Computed values

The (100) surface of ZrIr2Zn (space group Fm-3m) was studied in DFT (r2SCAN), where its surface energy equals 2.46 J m-2. BeAl2Te4 (space group I-42m) was studied in HSE06+D3, where its computed minimum vertical gap between the valence and conduction bands equals 2.42 eV, its ρ_calc equals 4.98 g/cm3 and its decomposition energy ΔEd (compound minus competing phases) equals -10 meV/atom. Within hybrid DFT (HSE06), Tl₃NbSe₄ (space group I-43m, #217) is found to have a computed minimum vertical gap between the valence and conduction bands of 2.61 eV. Within DFT (r2SCAN), LaPtSi (space group I41md) is found to have a formation energy from the elements of -1.25 eV per atom. The (001) surface of Hf₂Bi (space group C2/m, #12) was studied in r²SCAN+rVV10, where its surface energy equals 0.84 J m-2. Within PBE, Os(0001) at 400 °C and 10000 Pa (remark: counted from water less hydrogen) is found to have an energy of adsorbed oxygen of -0.06 eV. Within DFT (r2SCAN), the (001) surface of LaCoSi₂ (space group Cmcm, #63) is found to have an E_vac − EF of 3.66 eV. Within DFT (r2SCAN), Zn₃S₂F₂ (space group I-4m2, #119) is found to have a cell volume per atom of 16.9 Å³ per atom. Within DFT (PBE), gamma-TiCu (space group P4/nmm, #129) is found to have a computed VBM–CBM gap of 0.00 eV. Within DFT (r2SCAN), Ba₄Pd₁₁Cd₂H₂ (space group C2/m, #12) is found to have a cell volume per atom of 19.8 Å³ per atom. Within PET-MAD, on structures that it relaxed and DFT didn't, the (11-21) surface of Y₃PdAg₂In₃ (space group P-62m, #189) (remark: on the YAg side of (11−21), nearest to Y) is found to have a MLIP activation barrier Ea for dissociation of adsorbed N₂ at MLIP-optimized geometries of 0.84 eV and an energy of the N₂ dissociation transition state, optimised and evaluated with a machine-learned interatomic potential of -0.17 eV. Within DFT (r2SCAN), Ir₄In₃GeB₂ (space group C2, #5) is found to have a magnetization M of 0.00 μB/atom. Within DFT (r2SCAN), Tl2PtF6 (space group P-3m1) is found to have a formation energy from the elements of -1.86 eV per atom. Within DFT (r2SCAN), an interstitial He atom (Heᵢ) in Ti₅(CN₂)N₅ (space group Pmmm, #47) is found to have an Eb of one added He atom of -0.12 eV, a volume occupied by a single inserted He atom of 0.4 Å³ and a ΔM_tot of the cell on adding one He atom of -0.01 μ_B. Ba₃MgTe₂S₃ (space group P6₃/mcm, #193) was studied in r²SCAN+rVV10, where its ρ_calc equals 4.87 g/cm3, its decomposition energy ΔEd (compound minus competing phases) equals 28 meV/atom, its cohesive energy per atom equals 4.44 eV per atom and its Fermi-level density of states equals 0.13 per eV per atom. Within LDA (rigid bands), H|Ge1Si2|H with 6×10¹² holes per cm² is found to have an electric-field-induced band gap shift of 73 meV.